DFT results

Calculations on Rb2LiMoCl6 [R3] with r2SCAN+U+rVV10 (remark: the magnetic order is undecided) yield a net magnetic moment μ of 0.10 Bohr magnetons per atom.

Calculations on Ba2GeTe4 [I-42m] with r2SCAN+rVV10 yield a net magnetic moment μ of 0.00 Bohr magnetons per atom.